Simulation summary

the aqueous cleavage of the Si-H bond of SiH(OH)2-H by water, 3 further explicit waters, in pure water, associative path; LC-ωPBE-D3(BJ)/SMD//B3LYP-D4 (remark: this method missed its lab check); Gibbs energy of the reactant complex relative to the separated reactants (25 °C) 13.7 kJ/mol; Gibbs energy of the intermediate relative to the separated reactants (adduct, 25 °C) 80.2 kJ/mol; Gibbs energy of the second transition state relative to the separated reactants (Si-H breaks and H transfer, 25 °C) 103.3 kJ/mol; Gibbs energy of the product complex relative to the separated reactants (25 °C) -74.7 kJ/mol